First-principles data

compound & symmetry & experiment & theory & B$_{0}$ [GPa] \\
\hline
WO3 & P4/nmm & WO3 (P21/c): bulk modulus = 27 GPa & r²SCAN+rVV10 & 176 \\
AlGa$_{2}$Pd$_{2}$ & #164 & - & DFT (r2SCAN) & 133 \\
BBeSc & #194 & - & DFT (r2SCAN) & 134 \\
Al$_{2}$LiNi & #225 & - & r²SCAN+rVV10 & 116 \\